Simulation summary

- hydroxylated hexagonal La2O3(0001), with 10.0 OH per nm², reaction O-H* + Hf(NMe2)4 → O-Hf(NMe2)3* + HNMe2 (first ligand exchange), 1.20 nm² cell: r²SCAN+rVV10 (remark: this method missed its lab check on barriers) barrier height referenced to the adsorbed state 0.28 eV, apparent barrier referenced to separated reactants -1.74 eV, reverse activation barrier measured from the adsorbed final state 0.34 eV, effective energy barrier including the desorption step (largest climb from any state to any later state) 0.60 eV
- (0001)-oriented 4H-SiC whose topmost Si atoms each carry one OH, etch step (*C)3Si(OH) + HF(g) + H2O(g) → (*C)2SiF(OH) + *CH + H2O(g) (HF breaking the Si-C back bond, with H2O as the proton's relay), cell area 0.98 nm²: rev-vdW-DF2//r²SCAN+rVV10 (remark: r2SCAN+rVV10 missed its lab check on barriers; on the hexagonally stacked one of this polytype's two terraces) E_act (adsorbed reactants → TS) 3.68 eV, ΔE‡ measured from the separated reactants 2.71 eV, E(TS) − E(adsorbed products) 1.42 eV
- Si(111):F (1 F per top Si), etch step (*Si)SiF3 + HCl(g) → *SiH + SiClF3(g) (HCl breaking the last Si-Si back bond; once the site has reacted with 2 F2), cell area 1.15 nm²: RPBE//r²SCAN+rVV10 (remark: r2SCAN+rVV10 missed its lab check on barriers; a lower path may exist; an adsorbed atom starts beneath the surface; other bonds change too) E_act (adsorbed reactants → TS) 1.83 eV, ΔE‡ measured from the separated reactants 2.13 eV, overall E_a (max. rise from any state to a later one, incl. desorption) 2.13 eV
- Mo(110) with 3.6×10¹⁴ cm⁻² Cl adsorbed on the terrace, etch step *MoO2 + *Cl → MoO2Cl(g) (the Mo is an adatom, and takes Cl from the terrace), 1.12 nm² supercell: rev-vdW-DF2//r²SCAN+rVV10 (remark: not checked against measurements; a higher saddle may lie on the way) barrier height 0.58 eV, reverse reaction barrier with the products still adsorbed 0.18 eV
- amorphous AlF3, ligand transfer F* + Al(CH3)3 → CH3* + AlF(CH3)2, which hands CH3 to a top Al atom (originally bonded to 5 F), 1.39 nm² supercell: rev-vdW-DF2//r²SCAN+rVV10 (remark: r2SCAN+rVV10 missed its lab check on barriers; a higher saddle may lie on the way; one site of one small amorphous model) E(TS) − E(adsorbed state) 0.10 eV, energy of the TS referenced to the separated reactants -0.53 eV, reverse reaction barrier with the products still adsorbed 0.83 eV, overall activation barrier including product desorption (maximum energy increase from any state to a subsequent one) 1.08 eV
- amorphous HfO2 with an unpassivated surface, etch step *OH + *OH → *O + H2O(g) (H2O forming from OH and a neighbouring OH; once the site has reacted with 2 HBr), 1.19 nm² supercell: HSE06-D3(BJ)//r²SCAN+rVV10 (remark: not checked against measurements; one patch of a glass that a learned potential made; the initial surface may have a lower form) barrier height 1.33 eV, reverse reaction barrier with the products still adsorbed 0.74 eV, overall activation barrier including product desorption (maximum energy increase from any state to a subsequent one) 1.70 eV
- a-HfAl2O5, reaction Al-O + H2O → Al-OH + H-O of one molecule with one Al-O bond, at a representative 1.75 Å Al–O bond, with the attacked Al coordinated by 4 O, and the leaving O by 1 Al and 2 Hf at 96° and 126° to that bond: r²SCAN on r²SCAN+rVV10 geometries (remark: barely checked against measurements; a learned potential made the glass; other bonds change too; probably about 0.2 eV too low, to judge by coupled cluster on molecules; the search is unsure in glasses with a metal; the attacked bond doesn't fully break) ΔE‡ relative to the molecule's lowest minimum beside the bond 0.84 eV
- otherwise bare Si(001)-(2×1) with one Ga atom immediately beneath the site, reaction Cl* + H* → HCl(g) (recombinative desorption) at the two atoms of one dimer (Si-Cl and Si-H), 2.36 nm² supercell: HSE06-D3(BJ)//r²SCAN+rVV10 (remark: r2SCAN+rVV10 missed its lab check on barriers; a lower path may exist; no saddle was found) forward activation energy 2.76 eV